At the r²SCAN level, a (111)-oriented surface of tetragonal Ti2Ge (I4/mcm) shows a surface energy of 2.08 J/m2.

At the r²SCAN level, a (331)-oriented surface of cubic ordered GaSb0.125As0.875 (F-43m) (remark: may be polar) shows a surface energy of 0.86 J/m2.